{"formula": "BaB3C2N", "sg": "Amm2", "xc": "DFT (r2SCAN)", "atomic volume [Å^3/atom]": 13}
{"formula": "BBiMnY2", "sg": "No. 64", "xc": "r²SCAN+rVV10", "atomic volume [Å^3/atom]": 21}